DFT results

When PbSn3Se2Te2 [I4/mmm] is calculated with MS2 (remark: doubtful: it includes the strain energy of another functional's geometry), the mixing energy relative to Pb2SeTe and Sn2SeTe in the P4/mmm structure is -2.900 meV per atom.